First-principles data

PdAl(201) slab [No. 198], outer planes as cut: Al/Pd/Pd/Pd at depths of 0.0/0.2/0.4/0.8 Å by rev-vdW-DF2 (remark: not checked against measurements) → work function φ 4.64 eV